r2SCAN+U predicts that Cu₂CoO₄ [No. 227] has a shear modulus of 66 GPa and a Young's modulus of 177 GPa.
DFT (r2SCAN) gives Sc₄PdTe [No. 11] a shear modulus of 37 GPa and a Young's modulus of 97 GPa.
DFT (r2SCAN) gives Ca2ScGaO5 [Ima2] an electronic permittivity by r2SCAN of 3.67.
DFT (r2SCAN) gives AgCdSb [No. 216] a volume of 24.1 Å³/atom.